With r²SCAN, we obtain for S on C's site next to Sc on Si's site in 4H-SiC [P63mc] (4H polytype, charge +1, on the C site with 4 Si at 1.89 Å and the Si site with 4 C at 1.88 to 1.89 Å, atom: S with 3 Si at 2.17 Å and 1 Sc at 2.46 Å, part of the defect) a ground-state Bader charge of S of -1.52 e.